{"compound": "LiTaO3", "space_group": "R3c", "system": "LiNbO3-type structure, in tension along [0001], other stresses relaxed", "method": "r2SCAN meta-GGA", "volume change (at 1% tensile strain) [%]": 0.4, "volume change (at 2.5% tensile strain) [%]": 1.1, "volume change (at 5% tensile strain) [%]": 2.3, "volume change (at 7.5% tensile strain) [%]": 3.6, "volume change (at 10% tensile strain) [%]": 4.9, "volume change (at 12.5% tensile strain) [%]": 6.6}
{"compound": "Gd-doped 180° (010) domain wall (Gd on the Hf site) in the polar orthorhombic Pca2_1 phase of HfO2", "system": "with the tetragonal pattern reversed and the polar layers in register, which is locally Pbca, charge -1, defect at (0, 0, 0) of the non-polar parent's cell, one defect per 53 Å² of wall, wall moving with oxygen staying in its cation tetrahedron", "method": "PBEsol on r2SCAN+rVV10 geometries", "remark": "not checked against measurements", "barrier for the same area of wall without the defect [eV]": 1.937}
{"compound": "MnP-type NiSi(010) / N (3.5 atoms/nm²) / MnP-type NiSi(010) stack", "system": "listed from the bottom up, close-packed rows parallel", "method": "DFT (PBEsol)", "remark": "the same calculation in r2SCAN missed its lab check; an idealized interface; the parted faces rebuild", "work of separation (at the weakest cut) [J/m²]": 2.97}
{"compound": "baddeleyite-type HfO2", "system": "O interstitial complexed with W substituting for Hf (O_{i}–W_{Hf}), in its lowest form at each charge", "method": "r2SCAN meta-GGA", "remark": "the supercell may bias an open shell's anisotropy; not checked against measurements", "slope of the formation energy with tensile biaxial strain in the (001) plane (charge -1, Fermi level at the valence band top) [meV/%]": 129, "slope of the formation energy with tensile strain under uniaxial stress along [100] (charge -1, Fermi level at the valence band top) [meV/%]": 55}
{"compound": "Si44N62H26 supercell representing amorphous SiN:H with 20 at% H", "system": "reaction Si-H + HBr → Si-Br + H2 of one molecule with one Si-H bond, at the bond with the lowest transition state found", "method": "rev-vdW-DF2 on r2SCAN+rVV10 geometries", "remark": "barely checked against measurements; the glass is a bond-switching model; probably about 0.2 eV too low, to judge by coupled cluster on molecules; the molecule may have easier ways to react", "activation barrier (from the molecule's lowest state beside the bond) [eV]": 1.48}
{"compound": "lone Rh adatom on F/Si(111) with every first-layer Si atom bearing one F", "method": "r2SCAN+rVV10", "remark": "may depend on the cell and k-mesh; an idealized termination", "distance to the nearest Si atom (at the easiest hop's saddle) [Å]": 2.17, "height above the clean surface's outermost atom (at the easiest hop's saddle) [Å]": -0.39, "Bader charge (at the easiest hop's saddle) [e]": -0.92, "magnitude of its Hirshfeld spin moment (at the easiest hop's saddle) [μB]": 0.20}
{"compound": "gas-phase abstraction Ru(CH2CHCHCH2)(PhEt) + CH3 → Ru(cyclo[C(CHCH3)CHCHCHCHCH])(CH2CHCHCH2) + CH4", "system": "PhEt: ethylbenzene", "method": "transition-state theory with Eckart tunneling on PBE0-D3(BJ)//ωB97X-D3(BJ)", "remark": "not checked against measurements", "log10 of the rate constant in cm³ molecule⁻¹ s⁻¹ (100 °C, high-pressure limit)": -16.2, "log10 of the rate constant in cm³ molecule⁻¹ s⁻¹ (200 °C, high-pressure limit)": -15.7, "log10 of the rate constant in cm³ molecule⁻¹ s⁻¹ (300 °C, high-pressure limit)": -15.2, "log10 of the rate constant in cm³ molecule⁻¹ s⁻¹ (400 °C, high-pressure limit)": -14.9}
{"compound": "GaAs", "system": "Ga vacancy (VGa), charge -2, spin 1/2, about C3v symmetry, nucleus: As with 3 Ga at 2.43 to 2.44 Å, 3.7 Å from the atom with the most spin, mean of 3 alike", "method": "HSE06 hybrid DFT", "remark": "sensitive to the k-mesh; the isotropic part lacks core polarization; in a test radical the isotropic part was over 25% off the all-electron value", "isotropic ⁷⁵As hyperfine coupling a [MHz]": 67.8, "axial ⁷⁵As hyperfine coupling b (A∥ = a + 2b) [MHz]": 9.14}
{"compound": "interstitially incorporated Ta in amorphous Ti47N33O20", "system": "relaxed from the largest voids, mean over sites", "method": "PBEsol on r2SCAN geometries", "remark": "the same calculation in r2SCAN missed its lab check; a learned potential made the glass; single hops understate the barrier to diffusion", "barrier of the easiest single hop [eV]": 1.39, "solution energy at the easiest hop's saddle (against bulk Ta) [eV]": 1.62}
{"compound": "Si–O bond cleavage in SiF3-OSi(OH)3 (a cluster model of SiO2) by HF in aqueous solution", "system": "3 further explicit waters, etchant at 1 mol/L, associative path", "method": "ωB97M-V/C-PCM//B3LYP-D4", "remark": "this method missed its lab check", "Gibbs energy barrier at 25 °C (largest rise from the reactants or any minimum reached first) [kJ/mol]": 34.0, "log10 of the Eyring rate per bond in s⁻¹ (25 °C, 1 mol/L of etchant)": 6.8}
{"compound": "a-InGaZnO4 (cooling rate 3 K/ps)", "system": "O atom (bonded to 3 In and 1 Ga; 3.91 Å from the defect) at an O vacancy holding one H (charge -1; as H on metal; the missing O was bonded to 3 In; nearest metals In at 1.6 Å, In at 2.1 Å, In at 2.2 Å, Ga at 2.9 Å and Ga at 3.5 Å)", "method": "r2SCAN meta-GGA", "remark": "such values missed their lab check; a learned potential made the glass; metals trap two of the electrons, and in HSE06 such forms are almost never as stable as charge +1", "quadrupole coupling C_Q of ¹⁷O [MHz]": -1.87, "field-gradient asymmetry η": 0.59}
{"compound": "reaction Ru(EtCp)2* → Ru(EtCp)* + (EtCp)* on Ru(0001) precovered with 0.6 (EtCp) per nm²", "system": "1.59 nm² cell", "method": "harmonic transition-state theory on RPBE//rev-vdW-DF2", "remark": "any barrier to entering the layer is left out; DFT didn't follow the whole path; may be too fast, as any rise to the separated fragments isn't counted", "log10 of the reaction probability per collision from the gas (300 °C, if the layer doesn't block it)": -26.4}
{"compound": "one bromine atom on suspended graphene containing a single carbon vacancy", "method": "RPBE-D3(0) on r2SCAN+rVV10 geometries", "remark": "r2SCAN+rVV10 missed the one such barrier measured; partly strain, at r2SCAN+rVV10's lattice constant", "energy relative to the free atom (at the transition state for passing through) [eV]": 3.43, "energy relative to ½ Br2 (at the transition state for passing through) [eV]": 4.54}
{"compound": "bare (100) face of TiN", "system": "HfCl4 adsorbed, 1.16 nm² cell", "method": "r2SCAN+rVV10", "remark": "not checked against measurements", "molecular adsorption energy (negative if bound) [eV]": -3.68}
{"compound": "Ru_3 adsorbed on pristine CoSi2(111) with an outermost Si-Co-Si trilayer", "system": "lowest form found, unreacted with the surface", "method": "r2SCAN+rVV10", "remark": "this method missed its lab check; rests on an intact structure that is metastable against reacting with the surface; the flat form isn't level", "binding energy per atom against isolated adatoms (positive if bound) [eV]": -0.57, "energy to detach one atom as an isolated adatom [eV]": 0.12, "energy per atom relative to the bulk metal [eV]": 0.31, "binding energy per atom against free atoms (positive if bound) [eV]": 6.36}
{"compound": "cubic Sc2O3", "space_group": "Ia-3", "system": "Al on Sc's site, on the 8a site with 6 O neighbours at a mean 2.12 Å", "method": "r2SCAN meta-GGA", "unpaired electrons (charge +1)": 1, "unpaired electrons (charge 0)": 0.0}
{"compound": "2H-WSe2", "system": "Rh substituting for W (RhW)", "method": "r2SCAN+rVV10", "distance from the Rh atom to its nearest neighbour, Se (charge +1) [Å]": 2.45, "displacement of the Rh atom from the lattice site (charge +1) [Å]": 0.24, "distance from the Rh atom to its nearest neighbour, Se (charge -1) [Å]": 2.40, "displacement of the Rh atom from the lattice site (charge -1) [Å]": 0.60}
{"compound": "amorphous In-Ga-Zn oxide (In:Ga:Zn = 5:1:6)", "system": "H atom (neighbours Ga at 1.64 Å (which has 3 O), Zn at 1.68 Å (3 O); nearest O at 2.62 and 2.64 Å) at an O vacancy holding two H (charge +2; as one H on metal and a hydroxyl; the missing O was bonded to 1 In, 1 Ga and 1 Zn; nearest metals Zn at 1.7 Å, Ga at 2.0 Å, In at 2.8 Å, Zn at 3.3 Å and Zn at 3.3 Å)", "method": "HSE06 on r2SCAN geometries", "remark": "such values missed their lab check, which had only other elements; a learned potential made the glass", "quadrupole coupling C_Q of ²H [MHz]": 0.088, "field-gradient asymmetry η": 0.24}
{"compound": "(101)-oriented alpha-cristobalite SiO2 with 4.9 Q3 Si-OH surface sites per nm²", "system": "band of the O-H stretch of weakly hydrogen-bonded OH bonded to Si (the lower in wavenumber of 2 such; one mode per cell) at the reacting site after the step Hf-O-H* + HfCl4 → Hf-O-HfCl3* + HCl (earlier: HfCl4 binds at O-H and loses Cl as HCl, then H2O replaces the grafted group's Cl with OH, releasing HCl (three times)), 1.6 nm² cell", "method": "DFT (PBEsol)", "remark": "not checked against measurements; the product may have lower forms; rough, from few k-points", "infrared intensity (per cell, summed over both in-plane directions) [km/mol]": 300}
{"compound": "gas-phase reaction Hf(NMe2)3(dmp) → Hf(NMe2)3 + dmp", "system": "dmp: 3-dimethylaminopropyl", "method": "a collision-limit estimate on r2SCAN-D4//PBE0-D3(BJ)", "remark": "not checked against measurements", "log10 of an upper bound on the high-pressure rate constant in s⁻¹ (200 °C)": -14.6, "log10 of an upper bound on the high-pressure rate constant in s⁻¹ (300 °C)": -8.2, "log10 of an upper bound on the high-pressure rate constant in s⁻¹ (400 °C)": -3.8}
{"compound": "CH2CCCHCHCHCO on the (211) surface of rhodium", "method": "optB88-vdW//rev-vdW-DF2", "remark": "the same calculation in rev-vdW-DF2 missed its lab check", "formation energy (against CH4(g), H2O(g) and H2(g)) [eV]": 6.55}
{"compound": "LaF3(0001)", "system": "ligand transfer F* + SiCl4 → Cl* + SiFCl3, which hands Cl to a top La atom (originally bonded to 9 F; already with 1 Cl in place of as many F), 1.33 nm² cell", "method": "rev-vdW-DF2//r2SCAN+rVV10", "remark": "not checked against measurements", "adsorption energy before reaction (negative if bound) [eV]": -0.51}
{"compound": "reaction Mo(C6H6)2* + O* → Mo(cyclo[CCHCHCHCHCH])(C6H6)* + OH* on Mo(110) precovered with 9.1 O per nm²", "system": "1.75 nm² cell", "method": "r2SCAN+rVV10//rev-vdW-DF2", "remark": "the same calculation in rev-vdW-DF2 missed its lab check on clean surfaces' barriers; the barrier may be far too high, as the path may not begin at the reactant's lowest pose", "activation barrier from the separately adsorbed reactants [eV]": 2.11}
{"compound": "transition state of the gas-phase ligand exchange Mo(N(CH3)2)4 + BH3 → MoH(N(CH3)2)3 + BH2N(CH3)2", "system": "singlet path, step 2 of 2", "method": "ωB97X-D3(BJ)", "Mo-N distance (bond that the reaction breaks) [Å]": 3.41, "Mo-N Mayer bond order (bond that the reaction breaks)": 0.00, "B-H distance (bond that the reaction breaks) [Å]": 2.27, "B-H Mayer bond order (bond that the reaction breaks)": 0.07, "Mo-H distance (bond that the reaction forms) [Å]": 1.71, "Mo-H Mayer bond order (bond that the reaction forms)": 0.92}
{"compound": "a-InZnO (In:Zn = 1:3)", "system": "O atom (of a hydroxyl; neighbours Zn at 2.04 Å (which has 5 O), Zn at 2.10 Å (4 O), In at 2.32 Å (6 O); H at 0.970 Å; 0.97 Å from the defect) at interstitial H (charge +1; as a hydroxyl; nearest metals Zn at 2.4 Å, Zn at 2.4 Å, Zn at 2.4 Å, In at 2.5 Å and In at 2.7 Å), 1 eV broadening, energy scale calibrated to ZnO's measured peak", "method": "LAK with a full core hole on r2SCAN geometries", "remark": "not checked against measurements; a learned potential made the glass", "peak cross-section of the O K-edge absorption (the only peak) [Mb]": 1.39}
{"compound": "α-Al2O3", "space_group": "R-3c", "system": "C substituting for O (CO), charge -2, C1 symmetry, local vibrational mode: the 2nd highest of 2", "method": "r2SCAN meta-GGA", "remark": "may lie within the host's longitudinal optical band", "share of the mode's kinetic energy (on the defect's C)": 0.68, "share of the mode's kinetic energy (on an Al 1.89 Å from the defect's C)": 0.04, "share of the mode's kinetic energy (on an Al 1.87 Å from the defect's C)": 0.02, "angle of the motion from the c axis (for the defect's C) [degrees]": 83}
{"compound": "freestanding anatase (I41/amd) TiO2 (001) slab with 6 cation layers", "system": "at +2% biaxial strain, bare", "method": "PBEsol on r2SCAN+rVV10 geometries", "remark": "not checked against measurements", "surface energy (mean of both faces, relative to the equally strained crystal) [J/m2]": 1.14, "magnitude of the difference between its faces' vacuum levels [eV]": 0.00}
{"compound": "ordered Hf0.5Zr0.5O2", "space_group": "Pc", "system": "Al substituting for Hf (AlHf), polar orthorhombic phase, Hf and Zr in alternate (001) planes, charge +1, spin 1, about C1 symmetry, nucleus: Zr with 7 O at 2.04 to 2.29 Å, 3.8 Å from the atom with the most spin", "method": "PBEsol on HSE06 geometries", "remark": "a lower, rearranged state exists; the isotropic part is numerically unsure by about 3 MHz; the isotropic part lacks core polarization", "isotropic ⁹¹Zr hyperfine coupling a [MHz]": 3.20}
{"compound": "a-InGaZnO (In:Ga:Zn = 10:1:1)", "system": "O atom (bonded to 4 In; to 3 In without the defect; 3.98 Å from the defect) at an O vacancy holding one H (charge -1; as H on metal; the missing O was bonded to 3 In and 1 Zn; nearest metals In at 1.7 Å, In at 2.0 Å, In at 2.3 Å, In at 3.5 Å and In at 3.9 Å)", "method": "HSE06 on r2SCAN geometries", "remark": "such values missed their lab check; a learned potential made the glass; it may ionize in a larger cell; metals trap two of the electrons, and in HSE06 such forms are almost never as stable as charge +1", "quadrupole coupling C_Q of ¹⁷O [MHz]": 2.47}
{"compound": "interstitial Cl in amorphous In-Ga-O with an In/Ga atomic ratio of 1/1", "system": "at a site where it rests at charge -1 as a chloride ion, with Cl bonded to In at 2.59 Å, In at 2.85 Å, In at 2.97 Å, Fermi level at the conduction band minimum, against ½Cl2", "method": "r2SCAN meta-GGA", "remark": "a learned potential made the glass; not checked against measurements; one site in one model", "formation energy (charge -1) [eV]": -0.82}
{"compound": "gaseous IrS", "system": "name: iridium monosulfide", "method": "PBE0-D3(BJ)//ωB97X-D3(BJ)", "remark": "not checked against measurements", "vertical ionization energy [eV]": 8.74, "adiabatic ionization energy [eV]": 8.74, "vertical electron affinity [eV]": 1.90, "adiabatic electron affinity [eV]": 1.93, "anion vertical detachment energy [eV]": 1.94}
{"compound": "H-terminated Ge(110) (apart from the reaction site)", "system": "band of the Ge-S stretch of SH bonded to Ge (one mode per cell) at the reacting site after the step H2S(g) → SH* + H* (at two bonded surface atoms (bare Ge and bare Ge)), 1.4 nm² cell", "method": "DFT (PBEsol)", "remark": "the product may have lower forms", "harmonic wavenumber [cm-1]": 361}